Calculated properties

trigonal Mn₂Co₄Zn₃ in #164; DFT-r2SCAN; wavelength of the dip in R(λ): 580 nm; minimum reflectance of the dip: 46 %
rhombohedral YRh₄CuSn₂ in #166; DFT-r2SCAN; wavelength of the dip in R(λ): 740 nm; minimum reflectance of the dip: 45 %
rhombohedral Pt₂Cu₂Ge in #166; DFT-r2SCAN; wavelength of the dip in R(λ): 420 nm; minimum reflectance of the dip: 36 %
orthorhombic CaCu₂GaAl in #44; DFT-r2SCAN; wavelength of the dip in R(λ): 450 nm; minimum reflectance of the dip: 43 %